Simulation summary

| Crystal | Space group | Functional | Remark | Mixing energy relative to PtCuAl4 and IrCuAl4 in the I422 structure [meV/atom] |
|---|---|---|---|---|
| IrPtCu2Al8 | No. 89 | rSCAN | doubtful: it includes the strain energy of another functional's geometry | -1.971 |